1. diamond cubic Si [Fd-3m], Nbᵢ, charge 0, spin 1/2, about C3v symmetry, nucleus: Si with 4 Si at 2.35 to 2.36 Å, 6.09 Å from the atom with the most spin, mean of 6 alike: DD-PBE0 on HSE06 geometries (remark: sensitive to the k-mesh; the isotropic part lacks core polarization) ²⁹Si Fermi contact term -6.66 MHz, anisotropic part b of the silicon-29 hyperfine interaction (where A∥ = a + 2b) -0.52 MHz